First-principles data

| Compound | Space group | Method | Remark | ΔH_mix relative to TaRu3Si2 (P4/mmm) and TaPd3Si2 (P4/mmm) [meV per atom] |
|---|---|---|---|---|
| Ta2PdRu5Si4 | I4/mmm | DFT-r2SCAN | doubtful | -1.779 |